Simulation summary

* bare Ge(100), with buckled dimers (p(2×2)), Hf atom (bonded to 4 Cl, and to Ge of the surface) of intact adsorbed HfCl4, coverage 0.78 per nm²: HSE06 ΔSCF on r²SCAN+rVV10 geometries (remark: not checked against measurements; less sure, as electrons probably drifted into a level that the hole pulls down; less sure for a transition metal in a compound) XPS chemical shift of Hf 4f7/2 vs. Hf bonded to 4 Cl in HfCl4(g) -2.86 eV
* vacant N site near the interface of SiO2 on both polar faces of GaN, 3.9 Å into the GaN from interface 1, the Ga face, (0001), of GaN against SiO2, total charge +2, reaction: H in the N vacancy → the vacancy + H on a nearby anion: HSE06 (remark: one path at one site in one model; not checked against measurements) activation barrier in the forward direction 2.23 eV, reverse barrier 1.33 eV, energy of reaction (final minus initial state) 0.89 eV
* gas-phase dissociative ionization e⁻ + Zr(iPr)(OMe)3 → Zr(iPr)(OMe)2⁺ (rearranged) + OCH3 + 2 e⁻: PBE0-D3(BJ)//ωB97X-D3(BJ) (remark: not checked against measurements) reaction threshold energy from thermochemistry at 0 K 10.30 eV
* surface-hydroxylated m-HfO2(-111) (2.3 OH_t and 2.3 OH_br per nm²), surface O atom (bonded to 3 Hf, and to Hf of the adsorbate; 1.2 Å below the adsorbate-free surface's top heavy atom) beside the adsorbed product of the step (O)2Hf(NMe2)2* + H2O → (O)2Hf(NMe2)(OH)* + HNMe2 (earlier: Hf(NMe2)4 binds at O-H and loses NMe2 as HNMe2, then the grafted group loses NMe2 as HNMe2 to another O-H), 0.76 nm⁻² coverage: r²SCAN+rVV10 (remark: the product may have lower forms) shortest O–Hf bond 2.11 Å, maximum O–Hf bond length 2.37 Å, interatomic distance of the O-Hf bond (substrate to adsorbate) 2.38 Å
* a-SiO2 slab with 4.1 surface OH per nm², reaction O-[C2H6ClSi]* + Hf(NMe2)4 → O-Hf(NMe2)3* + [C2H6ClSi]NMe2 (Hf(NMe2)4 = tetrakis(dimethylamido)hafnium) at a full inhibitor layer of dichlorodimethylsilane (bound by SiMe2Cl2 + H* → SiC2H6Cl* + HCl; 2.8 per nm²), 1.45 nm² surface unit cell, gas-phase pressure of 10 Pa: transition-state theory on HSE06-D3(BJ)//r²SCAN+rVV10 (remark: not checked against measurements; an unconfirmed saddle; one patch of a glass that a learned potential made; the slab has a lower form; with estimated vibrations) log10(net TOF / s⁻¹) at 150 °C, without competing reactions -32.0, log10(net TOF / s⁻¹) at 250 °C, without competing reactions -26.9, log10(net TOF / s⁻¹) at 350 °C, without competing reactions -23.4
* CCl⁺ + Br dissociation pathway of isolated CClBr⁺: ωB97M-V//ωB97X-D3(BJ) (remark: not checked against measurements) dissociation energy D_0 2.37 eV
* WC (space group P-6m2), vacancy-mediated migration of Ni, W-site species + V_W pair, chemical-potential range cut off by elemental precipitation or spontaneous vacancies, stability against other compounds not imposed: optB86b-vdW on r²SCAN geometries (remark: the same calculation in r2SCAN missed its lab check; diffusion in real samples may be far faster) diffusion activation energy at the equilibrium vacancy concentration under W-rich conditions 9.45 eV, diffusion activation energy at the equilibrium vacancy concentration under C-rich conditions 8.96 eV
* deprotonation of [Co(C6H6O7)(H2O)3] to [Co(C6H5O7)(H2O)3]⁻ and H⁺ in aqueous solution, ligand, in any protonation state: citrate: r²SCAN-D4/SMD//B3LYP-D4 with no outer waters and a literature proton hydration energy (remark: the same calculation in ωB97M-V/SMD missed its lab check; the method's mean absolute error on like measurements is 4.0 log units) dissociation constant (pKa, 25 °C) 3.5
* wet chemical oxidation of the Ge-Si bond in SiGe (cluster model GeHF2-SiH3) by aqueous H2O2, 1 M etchant, +3 explicit H2O, multi-step oxidation: ωB97M-V/C-PCM//B3LYP-D4 (remark: this method missed its lab check) Gibbs energy change ΔG for forming the prereaction complex from the separated reactants at 25 °C 16.9 kJ/mol, free energy at 25 °C of the 1st intermediate, before bond scission, taking the separated reactants as zero 49.4 kJ/mol, ΔG of IM2 relative to isolated reactants at 25 °C (bond broken, vacated site empty) 28.7 kJ/mol, Gibbs energy of the third transition state relative to the separated reactants (Ge-O forms, O-O breaks and H transfer, 25 °C) 83.7 kJ/mol, ΔG_PC relative to isolated reactants (T = 25 °C) -438.2 kJ/mol
* the aqueous cleavage of the Ge-F bond of Ge(OH)3-F by acid hydrolysis with H3O⁺, 3 further explicit waters, etchant at 1 mol/L, associative path: B3LYP-D4/C-PCM (remark: this method missed its lab check; probably too high, as the hydronium must stay beside the bond) increase in Gibbs energy at 25 °C across the pair of points setting the barrier in ωB97M-V 64.6 kJ/mol
* 5-atom W cluster on TiN(111) terminated by a complete F layer at the positions of the next N layer, unreacted adsorbed state: PBEsol (remark: the same calculation in r2SCAN+rVV10 missed its lab check; a larger cell may hold a lower, longer shape; rests on an intact structure that is metastable against reacting with the surface; an idealized termination) energy of the heaped or upright form less the flat-lying form -3.91 eV
* hexagonal La2O3 (space group P-3m1), vacancy of O, on the O site with 4 La neighbours at a mean 2.39 Å, net spin 0 μB at charge +2 and 1 μB at charge +1, in a metastable form at charge +1: HSE06 offset ΔQ of the potential energy curve minima for charge states +2 and +1 3.74 amu^½ Å, maximum atomic displacement between charge states +2 and +1 0.21 Å